Within DFT-HSE06, MgHg$_{2}$S$_{3}$ (P3m1) is found to have a calculated smallest direct gap of 1.032 eV.
Within DFT-HSE06, LaCu$_{2}$B$_{2}$C (I4/mmm) (remark: doubtful: it includes the strain energy of another functional's geometry) is found to have a formation energy of -0.22 eV/atom.
Within DFT-HSE06, CaPtMnSi$_{2}$ (I-4m2) is found to have a magnetic moment of 0.76 μB/atom.
Within r2SCAN+D3(BJ)-ATM, CsTlO$_{2}$ (R-3m) (-2.25% biaxial strain in the (0001) plane, other dimensions held) is found to have an energy relative to the unstrained cell of 12.98 meV/atom and a mean in-plane stress, positive in tension of -5.372 GPa.
MgHf$_{2}$C (R3m) was studied in HSEsol, where its calculated band gap equals 0.00 eV.
Within EAM (force field), Ag$_{2}$Al (C2/m) (remark: without LO-TO splitting) is found to have a highest zone-center phonon of 243 cm-1.
Within PET-OMat-S+D3(BJ) (machine-learned potential), MgIn$_{2}$Te$_{4}$ (I-42m) is found to have a volume of 34.3 Å³/atom.
SrMgO2 (P3121) was studied in DFT-r2SCAN, where its lowest optical phonon at the zone centre (negative if imaginary) equals 63.75 cm⁻¹, its mean electronic relative permittivity equals 3.128, its long-wavelength refractive index (mean over directions) equals 1.769 and its birefringence (extraordinary less ordinary index) equals 0.010.